DFT results

α-Al2O3, Ca_Al, charge +2, spin 3/2, about C3 symmetry, nucleus: O with 4 Al at 1.88 to 2.13 Å and 1 O at 2.14 Å, with the most spin, mean of 3 alike
functional: HSE06
remark: the ground state is unsure
isotropic hyperfine interaction with the oxygen-17 nucleus: -19.1 MHz
anisotropic ¹⁷O hyperfine coupling constant b (A∥ = a + 2b): -25.8 MHz
oxygen-17 quadrupole coupling constant (QCC): -8.23 MHz
η: 0.41
∫(ρ↑ − ρ↓) dV over the atom's Voronoi cell: 0.470 electrons
atomic s spin population ρ_s (PAW sphere): 0.010 electrons